Calculated properties

r2SCAN+rVV10 and r2SCAN run on MgZnSe2 (space group Pmn21) finished: wavenumber ν̃ of the most intense IR line = 279 1/cm, IR intensity of the most intense mode = 191 km/mol, total infrared absorption intensity = 915 km/mol, maximum polar-mode LO frequency ω_LO = 338 1/cm
r2SCAN+rVV10 and r2SCAN run on BaSr4Te5 (space group I4/mmm) finished: wavenumber ν̃ of the most intense IR line = 112 1/cm, IR intensity of the most intense mode = 866 km/mol, total infrared absorption intensity = 1545 km/mol, maximum polar-mode LO frequency ω_LO = 166 1/cm
r2SCAN+U+rVV10 and HSE06 run on K3Mo2Br9 (space group P63/m) finished: wavenumber ν̃ of the most intense IR line = 245 1/cm, IR intensity of the most intense mode = 348 km/mol, total infrared absorption intensity = 1017 km/mol, maximum polar-mode LO frequency ω_LO = 259 1/cm
r2SCAN run on Sc2AlF9 (space group P-3m1) finished: wavenumber ν̃ of the most intense IR line = 579 1/cm, IR intensity of the most intense mode = 1471 km/mol, total infrared absorption intensity = 5728 km/mol, maximum polar-mode LO frequency ω_LO = 729 1/cm
r2SCAN+rVV10 and r2SCAN run on Cs2GeSe3 (space group C2/m) finished: wavenumber ν̃ of the most intense IR line = 258 1/cm, IR intensity of the most intense mode = 236 km/mol, total infrared absorption intensity = 673 km/mol, maximum polar-mode LO frequency ω_LO = 330 1/cm
r2SCAN run on Na2BO2(OH) (space group Pnma) finished: wavenumber ν̃ of the most intense IR line = 2536 1/cm, IR intensity of the most intense mode = 2155 km/mol, total infrared absorption intensity = 5908 km/mol, maximum polar-mode LO frequency ω_LO = 2696 1/cm
r2SCAN and HSE06 run on Gd3Y13O24 (space group C2) finished: wavenumber ν̃ of the most intense IR line = 355 1/cm, IR intensity of the most intense mode = 4140 km/mol, total infrared absorption intensity = 33546 km/mol, maximum polar-mode LO frequency ω_LO = 626 1/cm
r2SCAN run on CsSi(P2O7)F (space group P21) finished: wavenumber ν̃ of the most intense IR line = 1141 1/cm, IR intensity of the most intense mode = 1315 km/mol, total infrared absorption intensity = 8264 km/mol, maximum polar-mode LO frequency ω_LO = 1289 1/cm
r2SCAN run on Ga3O3(AsO4) (space group R3m) finished: wavenumber ν̃ of the most intense IR line = 558 1/cm, IR intensity of the most intense mode = 1613 km/mol, total infrared absorption intensity = 7121 km/mol, maximum polar-mode LO frequency ω_LO = 1007 1/cm
r2SCAN run on Be4Si2O7(OH)2 (space group Cmc21) finished: wavenumber ν̃ of the most intense IR line = 931 1/cm, IR intensity of the most intense mode = 1166 km/mol, total infrared absorption intensity = 12822 km/mol, maximum polar-mode LO frequency ω_LO = 3734 1/cm
r2SCAN+rVV10 and HSE06 run on CrSiS3 (space group R-3) finished: wavenumber ν̃ of the most intense IR line = 538 1/cm, IR intensity of the most intense mode = 824 km/mol, total infrared absorption intensity = 1384 km/mol, maximum polar-mode LO frequency ω_LO = 565 1/cm
r2SCAN+rVV10 and r2SCAN run on Ba3In2As4 (space group C2/c) finished: wavenumber ν̃ of the most intense IR line = 181 1/cm, IR intensity of the most intense mode = 347 km/mol, total infrared absorption intensity = 2454 km/mol, maximum polar-mode LO frequency ω_LO = 219 1/cm